DFT results

1. La2Mg2Al15 [R-3m]: DFT-r2SCAN hyperbolic bandwidth 0.00 eV, average imaginary part of the interband relative permittivity (800–2500 nm) 85
2. LaAl5 [P6/mmm]: DFT-r2SCAN hyperbolic bandwidth 0.00 eV, average imaginary part of the interband relative permittivity (800–2500 nm) 61
3. Co1 Cu1 Sc1 [Imma]: DFT-r2SCAN hyperbolic bandwidth 0.00 eV, average imaginary part of the interband relative permittivity (800–2500 nm) 41
4. Al1 Pd1 Sc1 [P-62m]: DFT-r2SCAN hyperbolic bandwidth 0.00 eV, average imaginary part of the interband relative permittivity (800–2500 nm) 30
5. Ag1 In2 Sr2 [C2/m]: DFT-r2SCAN hyperbolic bandwidth 0.00 eV, average imaginary part of the interband relative permittivity (800–2500 nm) 31
6. Ga2 Pd2 Sm1 [I4/mmm]: DFT-r2SCAN hyperbolic bandwidth 0.00 eV, average imaginary part of the interband relative permittivity (800–2500 nm) 36
7. Ca3 Pt2 [R-3]: DFT-r2SCAN hyperbolic bandwidth 0.00 eV, average imaginary part of the interband relative permittivity (800–2500 nm) 30
8. Y2Ag3 [I4/mmm]: DFT-r2SCAN hyperbolic bandwidth 0.00 eV, average imaginary part of the interband relative permittivity (800–2500 nm) 25
9. Ga1 Mn3 [P4mm]: DFT-r2SCAN hyperbolic bandwidth 0.00 eV, average imaginary part of the interband relative permittivity (800–2500 nm) 45
10. In4 Ir2 Mg1 [R-3m]: DFT-r2SCAN hyperbolic bandwidth 0.00 eV, average imaginary part of the interband relative permittivity (800–2500 nm) 34
11. Mg2PdCuGa4 [Amm2]: DFT-r2SCAN hyperbolic bandwidth 0.00 eV, average imaginary part of the interband relative permittivity (800–2500 nm) 48
12. Co3 Ir1 [Pmmm]: DFT-r2SCAN hyperbolic bandwidth 0.00 eV, average imaginary part of the interband relative permittivity (800–2500 nm) 46
13. Ir1 Mg2 Sn2 [C2/m]: DFT-r2SCAN hyperbolic bandwidth 0.00 eV, average imaginary part of the interband relative permittivity (800–2500 nm) 35
14. Al1 Ni4 Y4 [C2/m]: DFT-r2SCAN hyperbolic bandwidth 0.00 eV, average imaginary part of the interband relative permittivity (800–2500 nm) 42
15. Cu4 La1 Mg1 Sc2 [R-3m]: DFT-r2SCAN hyperbolic bandwidth 0.00 eV, average imaginary part of the interband relative permittivity (800–2500 nm) 47
16. Be1 H1 V1 [Cmcm]: DFT-r2SCAN hyperbolic bandwidth 0.00 eV, average imaginary part of the interband relative permittivity (800–2500 nm) 45